Simulation summary

[ωB97M-V without VV10//ωB97X-D3(BJ)] gaseous NbF4Cl, name: chlorotetrafluoroniobium: permanent electric dipole moment = 0.81 D
[ωB97M-V/SMD//B3LYP-D4] aqueous oxidation of the Si-C bond of Si(OH)3-CH3 (a cluster model of a low-k organosilicate) by peracetic acid, 3 further explicit waters, etchant at 1 mol/L, multistep oxidation (remark: this method missed its lab check; the change with temperature is unreliable; probably too high, as this functional overestimates saddles with a long O-O bond): ΔG‡ at 80 °C (maximum rise in G from the reactants or any prior minimum) = 172.6 kJ mol⁻¹, log10(k_Eyring/s⁻¹) per bond at 80 °C with 1 mol/L etchant = -12.7
[RPBE//rev-vdW-DF2] dissociation of adsorbed H2O into adsorbed OH and H on the O-covered, Si-terminated CoSi2(111) surface (10.8 O nm⁻²), 1.12 nm² cell (remark: the surface itself rearranges; the layer rearranges into a lower form than its reference; the layer has a lower arrangement that the search missed; the barrier may be too high, as the path starts above the reactants' lowest state; counts from the reactant's rearranged layer; the top may be too high, as its layer is in a higher form than the reactant's; may include a further rebuilding of the surface): energy barrier for the surface reaction from the adsorbed initial state = 1.79 eV
[ωB97M-V//ωB97X-D3(BJ)] process SiH2BrI(g) + e⁻ → SiH2Br(g) + I⁺(g) + 2e⁻ (remark: not checked against measurements): thermodynamic threshold energy at 0 K = 13.42 eV